First-principles data

Formula & Space group & System & Functional & net spin within the atom's Voronoi cell [electrons] \\
\hline
diamond cubic Si & Fd-3m & Zn on Si's site next to interstitial Co, charge -1, spin 1, about C3v symmetry, nucleus: Si with 4 Si at 2.34 to 2.39 Å and 1 Co at 2.48 Å, 2.48 Å from the atom with the most spin, mean of 3 alike & r²SCAN on HSE06 geometries & 0.017 \\